Simulation summary

Q: What does DFT-r2SCAN give for a (01-12)-oriented rhombohedral Co9Sc2Th surface in R-3m?
A: The surface energy is 2.0 J/m².

Task: estimate the DFT-r2SCAN result for FeZn2 in I4/mmm.
Answer: largest atomic moment 2.80 μB, magnetisation 0.77 T, size of the spin polarisation at Fermi level 33 % and lead of parallel spins over the best other order 22 meV per magnetic atom

Q: What does DFT-r2SCAN give for L10 ZnNi?
A: The density is 8.90 g/cm³, the energy above competing phases is -50 meV/atom, the cohesive energy is 3.29 eV/atom and the states at Fermi level is 0.27 per eV per atom.

Q: What does DFT-HSE06 give for cubic RuAs12O20 in I23?
A: The computed band gap is 2.5 eV.

Q: What does r²SCAN+rVV10 give for monoclinic Ti5LaSr4O15 in C2/m?
A: The plasma frequency along a is 2.25 eV, the plasma frequency along b is 2.25 eV, the plasma frequency along c is 2.25 eV and the highest plasma frequency of any direction is 2.26 eV.

Q: What does r²SCAN+rVV10 give for triclinic Tl5Sb10As3S22 in P1?
A: The computed least direct gap is 1.76 eV.

Q: What does DFT-HSE06 give for orthorhombic Tb2TeS2 in Pnma (remark: 4f levels left out)?
A: The computed least direct gap is 0.69 eV.

Task: estimate the DFT-r2SCAN result for cubic InAu4Sc in F-43m.
Answer: volume 19 Å³ per atom